DFT results

## Al7BN8 (Cm), Li on B's site, an ordered alloy
DD-RSH-CAM results
nearest-neighbour distance d_NN of Li (neighbour: N), charge -1: 2.01 angstrom
displacement of Li from the lattice site in charge state -1: 0.30 angstrom
nearest-neighbour distance d_NN of Li (neighbour: N), charge -2: 2.05 angstrom
displacement of Li from the lattice site in charge state -2: 0.06 angstrom